Calculated properties

CuAu-ordered CuInS2; r2SCAN; rms displacement at 298 K (Cu, c) 0.137 Å; rms displacement at 298 K (Cu, perpendicular to c) 0.130 Å; rms displacement at 298 K (In, c) 0.105 Å; rms displacement at 298 K (In, perpendicular to c) 0.102 Å; rms displacement at 298 K (S, c) 0.097 Å; rms displacement at 298 K (S, perpendicular to c) 0.101 Å